DFT results

Task: estimate the LAK result for Ca2Pt2Cd (Immm) (r2SCAN structure, axes a < b < c).
Answer: mean Fermi velocity 7.73 ×10⁵ m/s

Q: What does B2GP-PLYP-D3(BJ)//ωB97X-D3(BJ) give for the gas-phase dissociation WO(NMe2)2 → WO(NMe2) + NMe2 (remark: not checked against measurements)?
A: The bond dissociation energy at 0 K is 4.45 eV.